Simulation summary

| Formula | Space group | Case | Method | Remark | Relaxation volume for q = -2, EF at the VBM [Å³] | ΔV_rel (q = -2, EF = EC) [Å³] | Gradient of formation energy against tensile biaxial strain, (001) plane, charge -2, p-type limit (EF at VBM) [meV/%] | Slope of defect formation energy vs. tensile strain, uniaxial stress along [100], charge -2, Fermi level at the valence band edge [meV/%] |
|---|---|---|---|---|---|---|---|---|
| ordered Hf0.5Zr0.5O2 | Pc, no. 7 | carbon–titanium defect pair (C_O–Ti_Hf), atomically ordered alloy, global-minimum geometry for each charge state q | HSE06 | not checked against measurements | 4.2 | 0.7 | -47 | 19 |